DFT-HSE06 predicts that ReB3 in R-3m has a DOS near E_F (about ±0.2 eV) of 0.250 states/eV per atom.
EAM (force field) predicts that MoPd5 in P-62m has a single-crystal elastic constant C44 of 27.60 GPa, a Poisson's ratio (Hill) of 0.393, a longitudinal sound velocity v_l (polycrystalline) of 4.350 km s⁻¹, a polycrystalline shear wave velocity of 1.827 km s⁻¹ and a Debye temperature from elastic constants of 247.5 K.
DFT-HSE06 predicts that MgHgS2 in Pmn2_1 (using the MgHgSe2 cell parameters) has a mean NN distance of 2.425 Å and a mean first-shell distance at the S site of 2.779 Å.
DFT-r2SCAN gives Sc2NiZn in Fm-3m a calculated band-gap energy of 0.00 eV.